{"formula": "CaSiB", "sg": "P-6m2, #187", "xc": "DFT-r2SCAN", "resistivity × MFP, worst axis [×10⁻¹⁶ Ω m²]": 19.6}
{"formula": "GaIn7Ba2", "sg": "P-4m2, #115", "xc": "DFT-r2SCAN", "resistivity × MFP, worst axis [×10⁻¹⁶ Ω m²]": 48.9}
{"formula": "Ga4CuNi", "sg": "I4/mcm, #140", "xc": "DFT-r2SCAN", "resistivity × MFP, worst axis [×10⁻¹⁶ Ω m²]": 9.47}
{"formula": "Au2Cu2Pt", "sg": "Cmmm, #65", "xc": "DFT-r2SCAN", "resistivity × MFP, worst axis [×10⁻¹⁶ Ω m²]": 10.5}
{"formula": "NbMnS4", "sg": "P2/m, #10", "xc": "r2SCAN+rVV10", "resistivity × MFP, worst axis [×10⁻¹⁶ Ω m²]": 114, "transport spin polarization [%]": 44}
{"formula": "CuIr3Rh12", "sg": "P4/mmm, #123", "xc": "DFT-r2SCAN", "resistivity × MFP, worst axis [×10⁻¹⁶ Ω m²]": 9.07}
{"formula": "Y2Ta4Ga3N3", "sg": "C2/c", "xc": "DFT-r2SCAN", "resistivity × MFP, worst axis [×10⁻¹⁶ Ω m²]": 37.0}
{"formula": "Zr2As2TeSe", "sg": "Imm2, #44", "xc": "DFT-r2SCAN", "resistivity × MFP, worst axis [×10⁻¹⁶ Ω m²]": 796}
{"formula": "BaPtBi3", "sg": "Pmn21", "xc": "r2SCAN+rVV10", "resistivity × MFP, worst axis [×10⁻¹⁶ Ω m²]": 26.8}
{"formula": "ZrLaAsO", "sg": "P4/nmm, #129", "xc": "DFT-r2SCAN", "resistivity × MFP, worst axis [×10⁻¹⁶ Ω m²]": 755}
{"formula": "Bi2PtSc6", "sg": "P-62m, #189", "xc": "DFT-r2SCAN", "resistivity × MFP, worst axis [×10⁻¹⁶ Ω m²]": 54.2, "transport spin polarization [%]": 63}
{"formula": "K5OCl", "sg": "C2/c", "xc": "r2SCAN+rVV10", "resistivity × MFP, worst axis [×10⁻¹⁶ Ω m²]": 160}
{"formula": "LaNiIrSnP", "sg": "P4/nmm", "xc": "DFT-r2SCAN", "resistivity × MFP, worst axis [×10⁻¹⁶ Ω m²]": 25.8}
{"formula": "Mo5Ta4", "sg": "I4/mmm, #139", "xc": "DFT-r2SCAN", "resistivity × MFP, worst axis [×10⁻¹⁶ Ω m²]": 10.6}
{"formula": "Cu3EuBa2O7", "sg": "Pmmm, #47", "xc": "DFT-r2SCAN", "resistivity × MFP, worst axis [×10⁻¹⁶ Ω m²]": 817}
{"formula": "FeTa3N", "sg": "Cmcm, #63", "xc": "DFT-r2SCAN", "resistivity × MFP, worst axis [×10⁻¹⁶ Ω m²]": 26.4}